Simulation summary

[PET-OMAD-S (machine-learned potential)] Al2Ge (P63/mmc) (remark: doubtful: it includes the strain energy of another functional's geometry): formation enthalpy = 0.2 eV/atom
[DFT (r2SCAN)] orthorhombic Ta2Nb3Bi (Amm2): formation enthalpy = 0.1 eV/atom
[DFT (r2SCAN)] InBr2I (C2/m) (remark: doubtful: it includes the strain energy of another functional's geometry): formation enthalpy = -0.6 eV/atom
[DFT (r2SCAN)] Ca2AlTaO6 (R-3): formation enthalpy = -3.4 eV/atom
[PET-MAD-S 1.6+D3(BJ) (machine-learned potential)] monoclinic ordered P2Se0.25S0.75 (Cm): formation enthalpy = -0.1 eV/atom
[DFT (r2SCAN)] HfAgCu (I4mm): formation enthalpy = 0.0 eV/atom
[hybrid DFT (HSE06)] triclinic Co3Nb2O8 (P-1): formation enthalpy = -2.2 eV/atom
[DFT (LDA)] monoclinic Ca4Sn2Se5S (C2): formation enthalpy = -1.6 eV/atom